DFT results

Within MS-B86bl, the (100) surface of In2Sn [C2/m] (10.0 Å film) is found to have an E_vac − E_F of 3.72 eV.
A (100) slab of Fe4 Ge2 Y1 (about 7 Å thick, with tin in place of the outermost germanium) was studied in BEEF-vdW, where its E_vac − E_F equals 4.56 eV.
trigonal Al1 Cu3 (11-20) [P3m1] (d_slab = 4.0 Å) was studied in rev-vdW-DF2, where its E_vac − E_F equals 4.79 eV.
hexagonal Mo1 Si1 V1 (10-10) [P-62m] (d_slab = 11.5 Å) was studied in r²SCAN, where its E_vac − E_F equals 4.59 eV.
Within GGA-PBEsol, tetragonal C1 Ge2 Mn2 Zr2 (100) [I4/mmm] (d_slab = 9.5 Å) is found to have an E_vac − E_F of 4.08 eV.
A (001) film of Ba3Pd3Cu (about 15 Å thick (on the ordered crystal's own axes), with Zn for the outermost Pd) was studied in HSEsol+SOC, where its E_vac − E_F equals 2.70 eV.
tetragonal Cr1 Ti2 (101) [I4/mmm] (d_slab = 14.5 Å) was studied in HSE, where its E_vac − E_F equals 3.51 eV.
Within r²SCAN, tetragonal Co2 Fe3 (101) [P4/mmm] (d_slab = 11.0 Å) is found to have an E_vac − E_F of 3.98 eV.
Within r²SCAN, orthorhombic Ca1 Pt1 Si1 (010) [Pnma] (d_slab = 4.3 Å) (remark: doubtful) is found to have an E_vac − E_F of 2.75 eV.
rhombohedral Ba1 Rh1 Zn2 (11-20) [R3m] (d_slab = 4.4 Å) was studied in SG4, where its E_vac − E_F equals 2.72 eV.
The (010) surface of Pu2Pt [Pnma] (8.2 Å film) was studied in optPBE-vdW, where its E_vac − E_F equals 3.08 eV.
Within GGA-PBEsol, tetragonal Ag2 In1 Zr1 (110) [P4mm] (d_slab = 4.5 Å) is found to have an E_vac − E_F of 4.24 eV.
Within vdW-DF-cx, cubic Al1 Cu1 Pt1 (110) [F-43m] (d_slab = 6.1 Å) is found to have an E_vac − E_F of 4.68 eV.
Within GGA-PBEsol, the (010) surface of Ga [Cmcm] (16.0 Å film) is found to have an E_vac − E_F of 4.37 eV. Measurements on Ga (Cmce) find a work function of 4.36 eV.
Within GGA-PBEsol, the (100) surface of Pd4AuSn [C2/m] (12.5 Å film) is found to have an E_vac − E_F of 4.57 eV.
The (110) surface of Au4Ag4Sn [I4/mmm] (18.9 Å film) was studied in r²SCAN, where its E_vac − E_F equals 4.48 eV.
The (10-11) surface of Rh3In4 [R-3m] (11.5 Å film) was studied in GGA-PBEsol, where its E_vac − E_F equals 4.22 eV.
Within r²SCAN, monoclinic N1 Sr1 (001) [C2/m] (d_slab = 19.9 Å) is found to have an E_vac − E_F of 1.73 eV.
hexagonal C1 N2 Nb2 W1 (11-20) [P-6m2] (d_slab = 4.4 Å) was studied in r²SCAN+SOC, where its E_vac − E_F equals 4.15 eV.
The (110) surface of BaSr3Zn2 [P4mm] (8.3 Å film) was studied in HISS, where its E_vac − E_F equals 2.70 eV.
Within HSE, the (111) surface of Mn2Rh6B [Fm-3m] (4.5 Å film) (remark: doubtful) is found to have an E_vac − E_F of 4.71 eV.
monoclinic Ca2 Pd6 Sb1 (100) [C2/m] (d_slab = 19.0 Å) was studied in r²SCAN+rVV10, where its E_vac − E_F equals 3.92 eV.
hexagonal Sn1 Te1 (11-20) [P63/mmc] (d_slab = 10.8 Å) was studied in GGA-PBEsol, where its E_vac − E_F equals 4.16 eV. When Sn1 Te1 (Fm-3m) is measured, the work function is 5.1 eV (8e+20 carriers per cm³, p-type, from Al-Al2O3-Sn1 Te1 junction, tunnelling).
Within r²SCAN, a neutral Ti-on-Zr antisite (site 2 of 2) in a sheet of Zr2TiPdTe8 (36-atom cell) is found to have an E_vac − E_F of 4.90 eV.